First-principles data

| formula | system | functional | remark | work function Φ of the adsorbate/substrate system [eV] |
|---|---|---|---|---|
| clean Al(111) | intact adsorbed Sn(NMe2)4, adsorbed at an areal density of 0.91/nm² | r2SCAN on r2SCAN+rVV10 geometries | partly dissociated, with a bond stretched by over 18%; at best metastable, as a reacted form is lower | 3.68 |
| bare Cu(111) | adsorbed product of the step W(CO)5* → W(CO)4* + CO* (earlier: W(CO)6 dissociates at its bond to CO), coverage 1.14 per nm² | r2SCAN on r2SCAN+rVV10 geometries | the product may have lower forms | 5.81 |